Calculated properties

| crystal | space group | system | theory | energy of substitution [eV] |
|---|---|---|---|---|
| Co3NiAs3S5 | R3 | Zn substituting for Co, 1 in 6 | PBEsol | 1.1 |